Ti2MoS4 [C2/m] was studied in r2SCAN, where its number of electrons in occupied 3d states per Ti atom equals 2.9, its centroid of the occupied Ti 3d PDOS (E_F = 0) equals -2.89 eV, its number of electrons in occupied 4d states per Mo atom equals 5.1, its centroid of the occupied Mo 4d PDOS (E_F = 0) equals -3.54 eV, its number of electrons in occupied 3p states per S atom equals 4.6 and its centroid of the occupied S 3p PDOS (E_F = 0) equals -4.71 eV.